Computed values

Formula; Functional; Remark; Mean inverse phonon lifetime at 1 THz and 300 K [ns⁻¹]; Mean inverse phonon lifetime at 1.5 THz and 300 K [ns⁻¹]; Mean inverse phonon lifetime at 2 THz and 300 K [ns⁻¹]; Mean inverse phonon lifetime at 3 THz and 300 K [ns⁻¹]; Mean inverse phonon lifetime at 4 THz and 300 K [ns⁻¹]; Mean inverse phonon lifetime at 6 THz and 300 K [ns⁻¹]
wurtzite gallium(III) nitride; PBEsol (partly with r2SCAN force constants) + 3- and 4-phonon and isotope scattering; not checked against measurements; 1.2; 2.4; 4.1; 13; 33; 29